Simulation summary

(001) tetragonal Cu2SiTe3 surface in I-4m2, tetragonal, slab: large | learned potential, on a structure that it relaxed and DFT didn't | adsorption energy of H by a learned potential, on a structure that it relaxed and DFT didn't: -0.59 eV | adsorption energy of S by a learned potential, on a structure that it relaxed and DFT didn't: -0.65 eV | adsorption energy of H less that of S by a learned potential, on a structure that it relaxed and DFT didn't: 0.06 eV
Zr2TiGe6 in Cmcm, (110) surface, slab: large | learned potential, on a structure that it relaxed and DFT didn't | adsorption energy of H by a learned potential, on a structure that it relaxed and DFT didn't: -0.34 eV | adsorption energy of OH by a learned potential, on a structure that it relaxed and DFT didn't: -1.45 eV | adsorption energy of H less that of OH by a learned potential, on a structure that it relaxed and DFT didn't: 1.11 eV
(011) orthorhombic Mn2C surface in Pnnm, orthorhombic, slab: large | learned potential, on a structure that it relaxed and DFT didn't | adsorption energy of H by a learned potential, on a structure that it relaxed and DFT didn't: -0.24 eV
(0001) rhombohedral NiPt3 surface in R-3m, rhombohedral | learned potential, on a structure that it relaxed and DFT didn't | adsorption energy of H by a learned potential, on a structure that it relaxed and DFT didn't: -0.15 eV | adsorption energy of O by a learned potential, on a structure that it relaxed and DFT didn't: 2.20 eV | adsorption energy of H less that of O by a learned potential, on a structure that it relaxed and DFT didn't: -2.35 eV
(100) cubic Li3TaTe4 surface in I-43m, cubic, slab: large | learned potential, on a structure that it relaxed and DFT didn't | adsorption energy of H by a learned potential, on a structure that it relaxed and DFT didn't: 0.93 eV | adsorption energy of S by a learned potential, on a structure that it relaxed and DFT didn't: -0.16 eV | adsorption energy of H less that of S by a learned potential, on a structure that it relaxed and DFT didn't: 1.10 eV
(100) orthorhombic PdTl2In surface in Cmce, orthorhombic | learned potential, on a structure that it relaxed and DFT didn't | adsorption energy of H by a learned potential, on a structure that it relaxed and DFT didn't: 0.57 eV | adsorption energy of CO by a learned potential, on a structure that it relaxed and DFT didn't: -0.09 eV | adsorption energy of H less that of CO by a learned potential, on a structure that it relaxed and DFT didn't: 0.67 eV
NiIn4 in Cmce, (110) surface, slab: large | learned potential, on a structure that it relaxed and DFT didn't | adsorption energy of H by a learned potential, on a structure that it relaxed and DFT didn't: 0.43 eV | adsorption energy of CO by a learned potential, on a structure that it relaxed and DFT didn't: -0.09 eV | adsorption energy of H less that of CO by a learned potential, on a structure that it relaxed and DFT didn't: 0.53 eV
Ti3TaC4 in Pm-3m, (100) surface, slab: large | learned potential, on a structure that it relaxed and DFT didn't | adsorption energy of H by a learned potential, on a structure that it relaxed and DFT didn't: -0.31 eV
(001) tetragonal NiZnSi surface in P4/nmm, tetragonal | learned potential, on a structure that it relaxed and DFT didn't | adsorption energy of H by a learned potential, on a structure that it relaxed and DFT didn't: -0.50 eV | adsorption energy of CO by a learned potential, on a structure that it relaxed and DFT didn't: -0.45 eV | adsorption energy of H less that of CO by a learned potential, on a structure that it relaxed and DFT didn't: -0.06 eV
(10-2) monoclinic La12PdBi6Se5 surface in C2/m, monoclinic | learned potential, on a structure that it relaxed and DFT didn't | adsorption energy of H by a learned potential, on a structure that it relaxed and DFT didn't: -0.57 eV | adsorption energy of NH by a learned potential, on a structure that it relaxed and DFT didn't: -0.64 eV
Hf3PdSb7 in Pnma, (100) surface | learned potential, on a structure that it relaxed and DFT didn't | adsorption energy of H by a learned potential, on a structure that it relaxed and DFT didn't: -0.11 eV | adsorption energy of N by a learned potential, on a structure that it relaxed and DFT didn't: -0.54 eV | adsorption energy of H less that of N by a learned potential, on a structure that it relaxed and DFT didn't: 0.42 eV
(010) orthorhombic ZrGeSi surface in Cmcm, orthorhombic, slab: large | learned potential, on a structure that it relaxed and DFT didn't | adsorption energy of H by a learned potential, on a structure that it relaxed and DFT didn't: 0.14 eV | adsorption energy of S by a learned potential, on a structure that it relaxed and DFT didn't: -1.29 eV | adsorption energy of H less that of S by a learned potential, on a structure that it relaxed and DFT didn't: 1.44 eV
(001) tetragonal MgRu surface in P4/nmm, tetragonal | learned potential, on a structure that it relaxed and DFT didn't | adsorption energy of H by a learned potential, on a structure that it relaxed and DFT didn't: -0.09 eV | adsorption energy of CO by a learned potential, on a structure that it relaxed and DFT didn't: -0.23 eV | adsorption energy of H less that of CO by a learned potential, on a structure that it relaxed and DFT didn't: 0.14 eV